Formula; Space group; Case; Functional; Remark; Result; lab value
Cs2BiF6; No. 225; -; DFT-HSE06; -; calculated energy gap 1.48 eV; -
Ni2Pt3Au; No. 123; -; r²SCAN with spin–orbit coupling; -; "μ_orb of Ni (spins ∥ c) 0.051 Bohr magnetons; orbital moment of Ni for a-axis magnetisation 0.007 Bohr magnetons"; -
stannite-type Cu2CoSiS4; -; -; DFT-r2SCAN; -; "antiferromagnetic transition temperature 29 K; mean-field transition temperature T_MF 73 K"; -
YP(100) grown on SiC2N4(100); -; -; r²SCAN+rVV10; this method failed a lab check: work of separation; interfacial work of separation 0.46 J/m²; -
Cu2CdSiS4; No. 121; p-type carriers; HSE06 with spin–orbit coupling; -; "thermopower at 900 K for a doping level of 1e+18 cm⁻³ 800 uV/K; thermopower at 900 K for a doping level of 1e+19 cm⁻³ 602 uV/K; thermopower at 900 K for a doping level of 1e+20 cm⁻³ 404 uV/K; thermopower at 900 K for a doping level of 1e+21 cm⁻³ 216 uV/K"; -
CaH2P4O12; No. 14; -; DFT-r2SCAN; -; hole Fröhlich coupling constant 10.4; -
V2RuRh; No. 12; -; r²SCAN with spin–orbit coupling; -; "orbital moment μ_L of V for spins parallel to [0.36 0 1] -0.004 Bohr magnetons; orbital moment μ_L of Ru for spins parallel to [0.36 0 1] 0.004 Bohr magnetons; orbital moment μ_L of Rh for spins parallel to [0.36 0 1] 0.005 Bohr magnetons; orbital moment μ_L of V for spins parallel to [−0.77 0 1] -0.001 Bohr magnetons; orbital moment μ_L of Ru for spins parallel to [−0.77 0 1] 0.000 Bohr magnetons; orbital moment μ_L of Rh for spins parallel to [−0.77 0 1] -0.001 Bohr magnetons"; -
cubic LiI; -; -; r²SCANh; -; Γ-point TO mode frequency 122 1/cm; zone-centre TO phonon = 141.6 cm⁻¹ (300 K)
Ca2Zr3O8; No. 12; antisite Ca on the Zr sublattice, site 2a at 0 0 0, in the growth that favours it most; r²SCAN with HSE06 band edges; further charges may be stable; ΔH_f (E_F = E_VBM + E_g/2) 0.81 eV; -
chalcopyrite CuGaTe2; -; on the r2SCAN+rVV10 structure; G₀W₀@r²SCAN, plus r²SCAN's shift by spin-orbit coupling; -; calculated direct band gap 1.23 eV; band gap = 1.24 eV (chalcopyrite)
Cu2SiO3; No. 44; p-type carriers; HSE06 with spin–orbit coupling; -; "peak thermoelectric power factor per relaxation time at room temperature 15 ×10¹⁰ W/(m K² s); peak thermoelectric power factor per relaxation time at 600 K 27 ×10¹⁰ W/(m K² s); peak thermoelectric power factor per relaxation time at 900 K 29 ×10¹⁰ W/(m K² s)"; -
Fe3Rh4In; No. 123; -; r²SCAN with spin–orbit coupling; -; "magnetocrystalline anisotropy constant 0.23 MJ/m³; E_MCA 0.055 meV per magnetic atom; magnetocrystalline anisotropy field μ₀H_A 0.42 T; magnetic hardness parameter √(K/(μ₀M_s²)) 0.39; theoretical (BH)_max 322 kJ/m³"; -
CsAuPaS3; No. 63; -; r²SCAN+rVV10 shifted to the HSE06 gap; -; "real part of the refractive index for E ∥ a at 589 nm 2.46; refractive index n along [010] at λ = 589 nm 2.22; RI at 589 nm (along c) 2.54"; -
Hf3O3N2; No. 63; Cr-on-Hf substitution, site 8f at 0 0.14 0.56, in the growth that favours it most; r²SCAN with HSE06 band edges; -; ΔH_f (E_F = E_VBM + E_g/2) 2.05 eV; -
ordered Mg0.5Zn0.5Ir; No. 12; 193Ir Mössbauer effect; DFT-r2SCAN; -; "iridium quadrupole splitting Δ 0.85 mm/s; V_zz at the Ir nucleus 5.52 ×10²¹ V/m²; iridium electric field gradient (EFG) asymmetry parameter 0.13"; -
Cr2S2ICl; No. 25; -; r²SCAN with spin–orbit coupling; -; E_MCA 0.11 meV per magnetic atom; -